{"formula": "GdCoAl5", "sg": "P4/mmm", "xc": "PET-OMat-S (machine-learned potential)", "polycrystalline shear modulus in the Voigt-Reuss-Hill approximation [GPa]": 75.50, "Young's modulus (Voigt–Reuss–Hill average) [GPa]": 177.6, "elastic stiffness c11 [GPa]": 192.7, "elastic stiffness c12 [GPa]": 29.80, "elastic stiffness c13 [GPa]": 39.47, "elastic stiffness c33 [GPa]": 224.0}
{"formula": "C1 F1 N1", "sg": "I4mm, tetragonal", "xc": "rVV10", "calculated energy band gap [eV]": 5.5}
{"formula": "Ce1 In1 Li2", "sg": "P4/mmm, tetragonal", "case": "+3% [001]/[100] shear strain", "xc": "PET-OMat-S (machine-learned potential)", "E_strain [meV/atom]": 1.947, "shear stress [GPa]": 0.925}
{"formula": "Mo5 N3 Nb1", "sg": "P3m1, trigonal", "xc": "PET-OMAD-S (machine-learned potential)", "formation energy [eV per atom]": -0.5}